monoclinic Mg8MnIn7F40 (No. 5) was studied in r2SCAN, where its bulk modulus B equals 89 GPa. Within r2SCAN, tetragonal NaAgO (No. 139) is found to have a magnetic moment of 0.00 μB per atom.